{"formula": "dehydrated amorphous SiO2 surface exposing strained silicon atoms and bearing 1.4 free OH groups per square nanometer", "case": "C atom (bonded to H and 2 C; one of 3 alike) of intact adsorbed pyridine, at a coverage of 0.69/nm²", "xc": "r2SCAN ΔSCF on r2SCAN+rVV10 geometries", "remark": "not checked against measurements; one small patch, and a learned potential made the glass; the surface is metastable, as it has a lower form", "initial-state part of the C 1s shift (relative to C bonded to H and 2 C in gaseous pyridine, a mean over 3 such atoms) [eV]": 1.91}